We ran DFT-PBEsol on MgTi$_2$Pt$_9$ in P4/mmm, tetragonal and found that its lowest zone-center optical phonon frequency (negative if imaginary) is 67.06 cm^-1.

When LaRuSnSi in P2$_1$/m, monoclinic is calculated with DFT-r2SCAN, the incompressibility is 107 GPa.